{"formula": "CrPdO₄", "sg": "I4₁md", "xc": "r2SCAN", "remark": "elastically unstable", "elastic tensor component C66 [GPa]": -24.0}
{"formula": "Cu₃TeS", "sg": "P2₁/m", "xc": "r2SCAN+rVV10", "elastic tensor component C44 [GPa]": 6.5, "elastic tensor component C35 [GPa]": -8.1}